Calculated properties

Formula  Symmetry  Theory  Remark  Result
trigonal CsPbBiS₃  No. 156  r2SCAN+rVV10  without LO-TO splitting  highest-frequency Γ mode without LO–TO splitting 259 cm-1
CuBS2  I-42d  r2SCAN  -  volume 14.1 Å³ per atom
orthorhombic Cs₂TlVO₄  No. 44  r2SCAN  -  ΔEf -2.15 eV per atom
tetragonal Os₂Au₃Al₃  No. 123  r2SCAN  -  room-temperature resistivity 12.1 micro-ohm cm